At the r2SCAN level, the NbOI<sub>2</sub> monolayer (NbOI<sub>2</sub> structure type) (at +4% strain along the halogen-bridged axis with the other axis held, uniform polarization reversal at fixed lattice) (remark: not checked against measurements) shows a switching barrier of 21.77 meV per 8-atom cell.